Task: estimate the revPBE result for ordered WTiSi1.5Ge0.5 [Pmm2] (-2% biaxial strain in the (010) plane).
Answer: atomic volume 14.9 Å3/atom

Task: estimate the GGA-PBE result for Fe2BaS4 [P6_322].
Answer: largest local magnetic moment (spin contribution) 2.974 μB